| Compound | Case | Functional | Remark | Average F–Al ICOHP of added F bonded to 2 Al [eV] | Mean ICOBI per F–Al bond, added F with 2 Al neighbors |
|---|---|---|---|---|---|
| rearranged form of fluorinated α-Al2O3(1-102), with terminal F and bridging F, after replacing 2.5 O per nm² by 2 F each | in-plane supercell area: 1.22 nm2 | r²SCAN+rVV10 | a rebuilt layer, which a real surface needn't reach; from a provisional projection | -5.22 | 0.38 |